Calculated properties

| compound | method | remark | Allen–Feldman thermal conductivity κAF at T = 600 K [W/m-K] |
|---|---|---|---|
| a-Ge16S30Se54 | r2SCAN+rVV10 | a learned potential made the glass; this method failed its lab check; its conductivities tend to be low | 0.121 |